First-principles data

CoAgAl2 (P4/mmm) was studied in r²SCAN, where its wavenumber of the lowest-lying optical phonon at the Brillouin zone centre (negative if imaginary) equals 91.92 1/cm.

Within GGA-PBEsol, Li2La2Ti3S10 (I4/mmm) (at 4 GPa) is found to have a cell volume per atom of 18 Å3/atom.

Within MACE-MPA-0 (machine-learned potential), klockmannite CuSe (P63/mmc) (+1.5% biaxial strain in the (0001) plane) is found to have a strain energy of 4.427 meV/atom and an average of the two in-plane principal stresses (tension taken as positive) of 2.239 GPa.

Within PBE+U, CaEu$_2$Ga$_3$Si$_3$ (P6$_3$/mmc, No. 194) is found to have a lattice parameter a of 4.179 angstrom and a unit-cell parameter c of 27.17 angstrom.